crystal & case & theory & remark & stable charge state at the a-HfO$_2$ VBM [e] & stable charge state at the CBM of amorphous HfO$_2$ [e] \\
\hline
substitutional aluminum (Al_Hf) near the interface in an amorphous HfO$_2$-on-SiO$_2$ stack, both layers amorphous & 0.2 Å into the amorphous HfO2 from interface 2, at a site bonded to 7 O & TASK & one site in one model; shallow levels aren't counted & 0.00 & -1 \\